Simulation summary

Crystal & Functional & Reaction enthalpy ΔHr at T = 298 K [kJ mol⁻¹] \\
\hline
gas-phase reaction SiHMe3 → SiMe2 + CH4 & r2SCAN-D4//PBE0-D3(BJ) & 234.9 \\